DFT results

| Compound | Symmetry | System | Method | Remark | Result |
|---|---|---|---|---|---|
| tetragonal AlMnAg2S4 | I-4, no. 82 | - | HSE03 | - | largest local magnetic moment (spin contribution) 4.221 μB |
| monoclinic Cd2PbSn2S5 | C2/m, no. 12 | - | LC-ωPBE | doubtful: it includes the strain energy of another functional's geometry | alloy formation enthalpy from the C2/m parent compounds Pb3Cd2S5 and Sn3Cd2S5 -2.906 meV/atom |
| wurtz-stannite CdLi2GeS4 | - | neutral Vac_Cd, 32 atoms per supercell, pure elements as reference | DFT (r2SCAN) | - | E_f 4.69 eV |
| HfSTe | - | Br_S in a sheet, 25% Br doping | DFT (LDA) | doubtful | work function φ 4.67 eV |
| hexagonal Al3ZnMg3 | P63/m, no. 176 | (10-10) facet, 13.7-Å-thick slab | vdW-DF2 | - | work function φ 4.02 eV |
| monoclinic ordered Ba2Zn0.5Hg0.5O3 | Cc, no. 9 | - | DFT (PBEsol) | - | effective mass of electrons 0.46 mₑ |
| cubic AlNaFr2Cl6 | Fm-3m, no. 225 | - | DFT (PBEsol) | - | polycrystalline Poisson's ratio ν (Hill average) 0.261; polycrystalline P-wave velocity 3.049 km s⁻¹; transverse acoustic velocity v_T in polycrystalline form 1.735 km s⁻¹; θ_D^el 190.7 K |
| orthorhombic Ga5InP6 | Pmm2, no. 25 | Al_Ga (site 1 of 3), 10% Al doping | hybrid DFT (HSE06) | - | cell length a 3.912 Å; lattice parameter b 11.76 Å; lattice constant c 5.537 Å; average nearest-neighbor distance at the 4-coordinate dopant site 2.372 Å; relative variation of the volume per atom 0.040 % |
| tetragonal Pd3Pt | I4/mmm, no. 139 | (100) facet, 3.9-Å-thick slab | r2SCAN+SOC | - | density of states within about 0.2 eV of the Fermi energy 1.740 states/eV per atom |
| monoclinic NbTlOBr4 | C2, no. 5 | 2D slab, layer count 2 | r2SCAN+rVV10 | - | effective mass of electrons 0.63 mₑ |
| monoclinic Ta2PtS6 | C2/m, no. 12 | Br_S (site 2 of 3), 1 in every 18 substituted | MACE-MPA-0 (machine-learned potential) | doubtful: it includes the strain energy of another functional's geometry | ΔE_sub 0.32 eV |
| C40 niobium disilicide | P6422, no. 181 | (11-20) facet, 6.4-Å-thick slab | DFT (r2SCAN) | - | specific surface energy 2.11 J/m2 |
| orthorhombic Co5Rh2Ru2 | Imm2, no. 44 | - | DFT (r2SCAN) | - | magnetic moment 1.38 Bohr magnetons per atom |
| tetragonal AlAg3Au4 | P4/mmm, no. 123 | neutral Vac_Al, 32 atoms per supercell, pure elements as reference | PET-OMat-S (machine-learned potential) | - | E_f 0.51 eV |
| orthorhombic Mg2CaS3 | Immm, no. 71 | neutral Vac_Mg, 30 atoms per supercell, pure elements as reference | SCAN+rVV10 | doubtful: it includes the strain energy of another functional's geometry | E_f 6.11 eV |
| orthorhombic TiSiC2 | Pmc21, no. 26 | (110) facet, 11.4-Å-thick slab | hybrid DFT (HSE06) | - | E_vac − E_CBM 3.11 eV |
| orthorhombic BiIn2IrO8 | Cmmm, no. 65 | (010) facet, 6.9-Å-thick slab | hybrid DFT (HSE06) | not the ground state | VBM depth below vacuum 7.46 eV |
| rhombohedral Zn2Au2Pd | R-3m, no. 166 | neutral Vac_Pd, 35 atoms per supercell, pure elements as reference | DFT (r2SCAN) | - | E_f 1.12 eV |
| orthorhombic MnMg2Se3 | Imm2, no. 44 | (100) facet, 6.3-Å-thick slab | optPBE-vdW | not the ground state | magnetic moment 0.83 Bohr magnetons per atom |
| tetragonal EuLi2GeS4 | I-42m, no. 121 | (100) facet, 9.7-Å-thick slab | hybrid DFT (HSE06) | - | VBM depth below vacuum 5.91 eV |
| gamma2-Al8Mn5 | - | Ir_Mn (next to 3 Al and 9 Mn), 1 in every 10 substituted | PBEsol+DMFT | - | maximum long-time d-shell magnetic moment in the paramagnetic phase 2.376 μB; largest instantaneous d-electron local moment 2.912 μB |
| LaRu | P63/mmc | (11-20) surface, 7.3 Å film | SOGGA | - | density of states within about 0.2 eV of the Fermi energy 0.730 states/eV per atom |
| Ta2NiS6 | - | neutral Vac_S (next to 1 Ni and 2 Ta) in a sheet, simulation box of 27 atoms | DFT (LDA) | - | density of states within about 0.4 eV of the Fermi energy 0.278 states/eV per atom |
| PdIn4 | P4/nbm | (101) surface, 8.5 Å film | rMS-RPBEl | - | work function φ 4.01 eV |